DFT results

Crystal	Space group	Case	expt.	Functional	Remark	Result
orthorhombic iron diboride	Pnma	under biaxial strain of +2% in the (010) plane, other dimensions fixed	-	DFT (PBEsol)	-	calculated smallest direct gap 0.541 eV
CdZnS2	P3m1	+2% biaxial strain in the (0001) plane	-	PET-OMat-S (machine-learned potential)	-	mean atomic volume 23.7 Å3/atom
NaCl-type strontium oxide	-	-	band gap = 5.8 eV	r2SCAN+D3(BJ)	-	calculated band gap 3.74 eV
V5B2Si T2 phase	-	+3% [110] uniaxial strain, lateral dimensions fixed	-	MACE-MPA-0 (machine-learned potential)	-	strain energy 12.67 meV/atom; σ_uniaxial (tensile > 0) 11.62 GPa
hexagonal scandium nitride	P63/mmc	-	ScN (Fm-3m): density = 4.2 g/cm³	DFT (LDA)	-	cell length a 3.667 Å; unit cell dimension c 4.423 Å; theoretical density 3.801 g/cm^3; average nearest-neighbor distance ⟨dNN⟩ 2.117 Å; shortest N nearest-neighbour distance 2.117 Å; longest N–neighbour distance in the first coordination sphere 2.211 Å
tetragonal SrBiNO2	I4/mcm	-	-	DFT (LDA)	-	formation enthalpy -1.35 eV per atom
WMoSe4	-	sheet, +1.5% uniaxial strain along a shortest lattice vector	-	DFT (PBE)	-	direction-averaged hole mass mh (harmonic mean) 0.522 m_0; strain energy 2.333 meV/atom; in-plane uniaxial stress (+ tensile, − compressive) 1.551 N/m
trigonal Ga2NP	P3m1	under biaxial strain of +3% in the (0001) plane, other dimensions fixed	-	WC	doubtful: it includes the strain energy of another functional's geometry	strain energy 30.59 meV/atom
trigonal Ge5Si	P3m1	under biaxial strain of +1% in the (0001) plane	-	DFT (PBEsol)	-	mean atomic volume 22.8 Å3/atom
Si4Ge3Sn	Pm	+1.5% biaxial strain in the (100) plane, other dimensions held	-	HSEsol	doubtful: the step to a band edge, which was taken from another method's bands, may not hold here	calculated band gap 0.00 eV
CdIn	R-3m	-	-	PET-OMAD-S (machine-learned potential)	-	mean atomic volume 23.3 Å3/atom
α-magnesium sulfate	-	under biaxial strain of -1% in the (001) plane	-	DFT (PBEsol)	-	calculated band gap 5.71 eV
monoclinic ordered In0.5Ga0.5P	Cm	at p = 2 GPa	-	DFT (PBEsol)	-	cell length a 6.856 Å; b lattice parameter 11.92 Å; unit cell dimension c 6.843 Å; theoretical density 4.647 g/cm^3; average nearest-neighbor distance ⟨dNN⟩ 2.380 Å; shortest Ga nearest-neighbour distance 2.317 Å
rhombohedral zinc metastannate	R32	-	-	DFT (PBE)	without LO-TO splitting	maximum zone-center phonon frequency (no LO-TO splitting) 620 cm^-1
B12PbSn	P4/mmm	at 12 GPa	-	GLLB-SC	-	calculated smallest direct gap 1.482 eV
tetragonal lutetium niobate	P-4m2	at p = 5 GPa	-	mBJ	-	calculated smallest direct gap 2.593 eV